According to PBE+U, Ag(100)|NiO|NiO|NiO at −1.2% strain has a work function (WF) of 3.66 eV, an E_ord of 78.9 meV, a film force per width F/w of -6.88 N/m and an ideal work of adhesion of 0.434 J/m2.
At the VASP (PBE+U) level, silver (100) with two NiO layers and a top MgO layer under 2% compression shows a work function (WF) of 2.99 eV, an E_ord of 54.4 meV and an ideal work of adhesion of 0.410 J/m2.